DFT results

Compound, Case, Method, "E_def,surf [eV]", E(adsorbate in adsorbed geometry) − E(relaxed free adsorbate) [eV], Interaction energy of the strained adsorbate and surface in the distortion/interaction analysis [eV], Nonlocal correlation contribution to the adsorption energy (dispersion) [eV]
"CF3COOH-adsorbed α-cristobalite SiO2 (101) surface, 4.9 single silanol groups/nm²", "molecular adsorption, coverage 0.61 nm⁻²", r²SCAN+rVV10, 0.25, 0.13, -1.30, -0.23